intermetallic MgPdSn₂ in Cmcm
functional: DFT (r2SCAN)
ħω_p (intraband, unscreened): 5.32 eV
lowest of the three principal unscreened plasma energies: 5.21 eV
first (lowest) plasmon energy: 13.76 eV
plasmonic FOM (−Re ε/Im ε) at 633 nm: 0.36
solar absorptance of an opaque sample: 33 %
visible transmittance T_vis at a film thickness of 10 nm: 19 %

β-zirconium monosilicide
functional: DFT (r2SCAN)
ħω_p (intraband, unscreened): 3.67 eV
lowest of the three principal unscreened plasma energies: 3.40 eV
first (lowest) plasmon energy: 18.22 eV
solar absorptance of an opaque sample: 46 %
visible transmittance T_vis at a film thickness of 10 nm: 28 %
width of the energy range where the principal components of Re ε differ in sign: 0.00 eV

yttrium rhenium carbide Y₂ReC₂ in Pnma
functional: DFT (r2SCAN)
ħω_p (intraband, unscreened): 2.61 eV
lowest of the three principal unscreened plasma energies: 2.20 eV
solar absorptance of an opaque sample: 55 %
visible transmittance T_vis at a film thickness of 10 nm: 34 %
mean imaginary part of the interband dielectric function from 800 to 2500 nm: 17

tetragonal lanthanum dicarbide
functional: DFT (r2SCAN)
ħω_p (intraband, unscreened): 5.74 eV
lowest of the three principal unscreened plasma energies: 5.25 eV
first (lowest) plasmon energy: 2.68 eV
transparency window width above the plasmon energy: 0.13 eV
plasmonic FOM (−Re ε/Im ε) at 633 nm: 5.4
solar absorptance of an opaque sample: 28 %